With r2SCAN, we obtain for La2Zn3Al (space group Imm2) a net magnetization of 0.2 μB/atom.
With r²SCAN+rVV10, we obtain for NaPSe₄ (space group Ama2, no. 40) a ΔEf of -0.3 eV atom⁻¹.
Calculations on TaAcSr₂O₆ (space group P2₁/c, no. 14) with r2SCAN yield a shortest Ta–O bond length of 1.99 angstrom, a shortest Ac–O bond length of 2.44 angstrom and a shortest Sr–O bond length of 2.49 angstrom.
Calculations on Ca₄AsTe₂Cl (space group P2/m, no. 10) with r²SCAN+rVV10 yield a shortest Ca–As bond length of 2.90 angstrom, a shortest Ca–Cl bond length of 3.03 angstrom and a shortest Ca–Te bond length of 3.07 angstrom.
Calculations on C10H6CaN4O4 (space group I41/amd) with r²SCAN+rVV10 yield an electron DOS effective mass of 7.2 m_e, an effective density of states in the conduction band at 300 K of 4.8e+20 cm⁻³, a ΔE to next CB of 0.00 eV, a hole effective mass mp* of 7.7 m_e, an effective hole mass for density of states calculations of 14 m_e and an effective density of states in the valence band at 300 K of 1.3e+21 cm⁻³.
Calculations on CuPdZrSc (space group F4̄3m, no. 216) with r2SCAN yield a 3d-projected local density of states at the Fermi level per eV per scandium atom of 0.82, a 4d-projected local density of states at the Fermi level per eV per zirconium atom of 1.45, a 4d-projected local density of states at the Fermi level per eV per palladium atom of 0.23 and a 3d-projected local density of states at the Fermi level per eV per copper atom of 0.13.
Calculations on Ru₄Mn₂BaO₁₁ (space group C2/c, no. 15) with HSE06 yield a max abs(m) in Mn atomic spheres of 3.85 μB, a max abs(m) in Ru atomic spheres of 1.10 μB and a max abs(m) in O atomic spheres of 0.14 μB.
With r2SCAN, we obtain for Ni3Zn2Al (space group P-3m1) a Drude plasma energy ħΩ_p of 6.45 eV, a root-mean-square Fermi velocity of 5.86 ×10⁵ m/s, a ρλ of 7.29 ×10⁻¹⁶ Ω m², a minimum plasma energy ħω_p of 6.30 eV, a largest intraband plasma frequency of 6.53 eV and a resistivity–mean free path product along the best axis of 7.10 ×10⁻¹⁶ Ω m².
Calculations on CH₆MnN₁₀ (space group P2₁/c, no. 14) with r²SCAN+rVV10 yield a H 1s electron count per atom (filled states) of 0.5 and a mean energy of the filled hydrogen 1s states measured from the valence band edge of -7.19 eV.
Calculations on Bi₃Y₆As₂Te (space group C2/m, no. 12) with r²SCAN+rVV10 yield a CIELAB lightness L* of 66, a color coordinate a* of 4, a CIELAB b* of -4 and a C* of 5.
With r2SCAN, we obtain for GaCu₂Pt₅Y₂ (space group P4/mbm, no. 127) a N(EF) with SOC of 0.25 per eV per atom.
With r2SCAN, we obtain for IrPdB (space group P21/m) a modulus of rigidity (G) of 55.9 GPa, a tensile modulus of 154 GPa, a Poisson ratio of 0.38, a D_calc of 13.7 g/cc, an incompressibility K of 206 GPa and a Ranganathan–Ostoja-Starzewski anisotropy index of 11.
With r2SCAN, we obtain for Ag₅Eu (space group P6/mmm, no. 191) a reflectance (λ = 450 nm) of 69 %, a reflectance (λ = 550 nm) of 77 %, a reflectance (λ = 633 nm) of 79 % and a reflectance (λ = 650 nm) of 80 %.
Calculations on Ga₇PdLa₂ (space group P4̄m2, no. 115) with r2SCAN yield a V/N of 20 A^3/atom.
With r2SCAN, we obtain for GaIn₅Mg₆ (space group Cmmm, no. 65) a ⟨V_Bader⟩(Mg) of 7.9 Å^3, a ⟨V_Bader⟩(In) of 36.9 Å^3 and a ⟨V_Bader⟩(Ga) of 32.2 Å^3.
With r2SCAN, we obtain for tin-119 Mössbauer spectra of SnInCa₂ (space group Fm3̄m, no. 225) a Sn isomer shift relative to CaSnO₃ or SnO₂ of 2.17 mm/s and a Mössbauer quadrupole splitting of tin of 0.00 mm/s.
Calculations on ordered Na₀.₅Li₀.₅CuF₄ (space group I422, no. 97) with r²SCAN+SOC yield a spin-splitting energy ΔE (VB) of 0.00 meV and a spin splitting ΔCB of 0.00 meV.
Calculations on SnPb₂S₂Cl₂ (space group C2/m, no. 12) with r²SCAN+rVV10 yield an electron effective mass m* of 0.45 m_e.
Calculations on CuAgTl₂F₈ (space group P1̄, no. 2) with r²SCAN+U yield a Drude plasma energy ħΩ_p of 1.82 eV, a root-mean-square Fermi velocity of 4.11 ×10⁵ m/s, a ρλ of 64.4 ×10⁻¹⁶ Ω m², a minimum plasma energy ħω_p of 0.85 eV, a largest intraband plasma frequency of 2.32 eV and a resistivity–mean free path product along the best axis of 40.8 ×10⁻¹⁶ Ω m².
With r2SCAN, we obtain for CoFePaH₆ (space group P6̄m2, no. 187) a net magnetization of 0.1 μB/atom.
Calculations on AgBiSBr2 (space group Cmcm) with r²SCAN+rVV10 yield an energy separation between the two highest valence bands of 0.57 eV.
With r2SCAN, we obtain for CuYTeS (space group R3̄m, no. 166) an E_above_hull of 80 meV per atom, a crystal binding energy relative to isolated atoms of 4.61 eV atom⁻¹, a D_calc of 5.47 g/cc and a DFT+SOC formation energy of -1.299 eV atom⁻¹.
Calculations on Ti2Pd5Cu (space group I4/mmm) with r²SCAN+SOC yield a magnetic anisotropy constant K of 0.044 MJ/m³ and a magnetic anisotropy energy (MAE) of 0.016 meV per magnetic atom.
Calculations on AuCa₂SrBa (space group P4/mmm, no. 123) with r2SCAN yield an absolute value of the nuclear quadrupole coupling constant of strontium of 5.47 MHz, a highest nuclear quadrupole resonance frequency of strontium of 0.912 MHz, a Ca-site Vzz of -3.76 ×10²¹ V/m², a calcium electric field gradient (EFG) asymmetry parameter of 0.00, an absolute value of the nuclear quadrupole coupling constant of calcium of 3.71 MHz and a highest nuclear quadrupole resonance frequency of calcium of 0.796 MHz.
Calculations on MoBrCl₃ (space group P1̄, no. 2) with r²SCAN+U+rVV10 yield a net magnetization of 0.0 μB/atom.
Calculations on BiSnPt₂Sr (space group P2₁/m, no. 11) with r²SCAN+rVV10 yield a CIELAB lightness L* of 79, a color coordinate a* of 0.00, a CIELAB b* of 11 and a C* of 11.
Calculations on CuRb₄CsP₂ (space group P6₃/mmc, no. 194) with r²SCAN+rVV10 yield a hole effective mass in the ab plane of 3.4 m_e and a hole effective mass along [001] of 2.4 m_e.
Calculations on Cu₁₂Mo₃O₃₆S₅ (space group Pm, no. 6) with r2SCAN yield a magnetization of 0.035 T.
Calculations on AlPd₄Ac (space group Cmmm, no. 65) with r2SCAN yield a 6d-projected local density of states at the Fermi level per eV per actinium atom of 0.29, a 5f-projected local density of states at the Fermi level per eV per actinium atom of 0.062, a 4d-projected local density of states at the Fermi level per eV per palladium atom of 0.11 and a 3p-projected local density of states at the Fermi level per eV per aluminum atom of 0.36.
Calculations on Ag₁₀Si₄O₁₃ (space group P1̄, no. 2) with r2SCAN yield an electron effective mass m* of 0.52 m_e.
With r2SCAN, we obtain for silver niobium oxide (space group Pm3̄m, no. 221) a B0 of 213 GPa.
With r²SCAN+U, we obtain for VMgBi₂O₆ (space group P2₁/c, no. 14) a depth of the opposite-spin VBM below the overall VBM of 0.76 eV and a CBM offset between the two spin channels of 0.67 eV.